Simulation summary

Calculations on monoclinic titanium tin oxide Ti2SnO6 (C2/c) with DFT-r2SCAN yield a density of 5.15 g/cm³, an energy above competing phases of 20 meV/atom and a cohesive energy of 6.12 eV/atom.
Calculations on Ti7WC8 (Fm-3m) with DFT-r2SCAN yield a density of 6.31 g/cm³, an energy above competing phases of -3 meV/atom, a cohesive energy of 7.25 eV/atom and a states at Fermi level of 0.23 per eV per atom.
With r2SCAN+rVV10, we obtain for orthorhombic rubidium magnesium bismuth telluride RbMg2BiTe (Pnma) a density of 4.50 g/cm³, an energy above competing phases of 23 meV/atom and a cohesive energy of 2.70 eV/atom.
Calculations on cubic cobalt hafnium nitride CoHf2N4 (Fd-3m) with DFT-r2SCAN yield a density of 9.15 g/cm³, an energy above competing phases of 436 meV/atom, a cohesive energy of 6.05 eV/atom and a states at Fermi level of 0.09 per eV per atom.
Calculations on Mo3Ga2Ge4 (Fdd2) with r2SCAN+rVV10 yield a density of 8.85 g/cm³, a cohesive energy of 4.61 eV/atom and a states at Fermi level of 0.538 per eV per atom.
With DFT-r2SCAN, we obtain for trigonal titanium lead oxide Ti6Pb2O (P-3m1) a density of 7.97 g/cm³, an energy above competing phases of -4 meV/atom, a cohesive energy of 4.83 eV/atom and a states at Fermi level of 0.77 per eV per atom.
With DFT-r2SCAN, we obtain for cubic Fe-Ir compound FeIr3 (Pm-3m) a density of 19.05 g/cm³, an energy above competing phases of 31 meV/atom, a cohesive energy of 6.59 eV/atom and a states at Fermi level of 0.93 per eV per atom. In the lab, it shows a density of 19.3 g/cm³ (chengdeite, X-ray density).
With DFT-r2SCAN, we obtain for orthorhombic Y2SiO4S (Pbcm) a density of 4.48 g/cm³, an energy above competing phases of -8 meV/atom and a cohesive energy of 6.75 eV/atom. In experiments on Y2SiO4S (phase not stated), the density is 4.513 g/cm³ (from X-ray cell).